optB88-vdW predicts that Si7 Sn1 (space group P3m1, No. 156) (biaxial ε∥ = +1%, (0001) plane) has a density of states within about 0.2 eV of the Fermi level of 0.079 states/eV per atom.

PBE predicts that C1 Co2 Fe1 Sn1 (space group P4/mmm, No. 123) (biaxial ε∥ = +0.75%, (001) plane) (remark: doubtful) has a density of states within about 0.2 eV of the Fermi level of 0.655 states/eV per atom.